Computed values

Within HSE, neutral antisite Mo on the Co sublattice (Mo_Co) in CoMoNi2Si5 [I-4m2] (45-atom cell) is found to have a density of states within about 0.4 eV of the Fermi energy of 0.262 states/eV per atom.
A neutral vacancy on the Zn sublattice (V_Zn) (site 2 of 2) in GeSb4Zn3 [I-42m] (32-atom cell, from the pure elements) was studied in r²SCAN, where its energy of formation equals 1.61 eV.